amorphous Si47Al29Li17Ba7 oxide by r2SCAN+rVV10 (remark: a learned potential made the glass; this method failed its lab check; its conductivities tend to be low) -> thermal conductivity (Allen-Feldman, 300 K) 0.930 W/m·K, heat diffusivity at 300 K 0.460 mm²/s
a-C92H8 (ρ = 3.156 g/cm³) by r2SCAN+rVV10 (remark: a learned potential made the glass; the glass is under strong stress; this method failed its lab check; its conductivities tend to be low) -> thermal conductivity (Allen-Feldman, 300 K) 2.32 W/m·K, heat diffusivity at 300 K 1.18 mm²/s